| formula | symmetry | case | method | calculated band gap Eg [eV] |
|---|---|---|---|---|
| ZnNi5 | Cmmm | -1.5% uniaxial strain along [100] | HSE06 | 0.00 |
| Na2HPSe4 | P1 | on the lattice of Cu2HPSe4 | evGW@r²SCAN | 3.19 |